First-principles data

r2SCAN run on non-crystalline In–Ga–Zn oxide with [In]:[Ga]:[Zn] = 1:3:6, O atom (bonded to 1 Ga and 2 Zn; to 1 Ga and 3 Zn without the defect; 3.52 Å from the defect) at an O vacancy holding two H (charge +2; as one H on metal and a hydroxyl; the missing O was bonded to 1 Ga and 3 Zn; nearest metals Ga at 1.7 Å, Zn at 2.0 Å, Zn at 2.1 Å, Zn at 2.4 Å and Ga at 3.3 Å) (remark: such values missed their lab check; a learned potential made the glass; includes a lasting rearrangement of the glass) finished: C_Q(¹⁷O) = 4.55 MHz, EFG asymmetry parameter η = 0.77
optB88-vdW//rev-vdW-DF2 run on dissociation of adsorbed SiH4 into SiH3* and H* on Si-terminated NiSi2(111) (remark: the same calculation in rev-vdW-DF2 missed its lab check) finished: barrier height from the adsorbed reactant to the transition state = 0.89 eV, E_TS − E(gas-phase reactant) = 0.63 eV
r²SCAN+rVV10 run on isolated Cu adatom on Cu(100) carrying one N atom per four surface atoms (remark: the added element's arrangement is assumed) finished: shortest interatomic distance to Cu at the top of the lowest hopping barrier = 2.29 Å, Δz from the clean surface's topmost atom, at the saddle point of the hop with the lowest activation energy = 1.39 Å, Bader partial charge at the lowest-barrier hop's transition state = 0.18 e, absolute value of the Hirshfeld-projected spin moment on the adatom, easiest-hop TS = 0.00 μ_B
BEEF-vdW on rescaled rev-vdW-DF2 geometries run on S occupying a single Si vacancy 1.4 Å below the MnP-type RhSi(011) surface with Si termination, lattice constants ordered b < a < c, sulfur displaced from the site upon relaxation (remark: the same calculation in rev-vdW-DF2 missed its lab check on pure metals; reference state: run without spin, though it may be magnetic) finished: energy change on moving the impurity to this site from an equivalent site 4.2 Å below the surface = -0.61 eV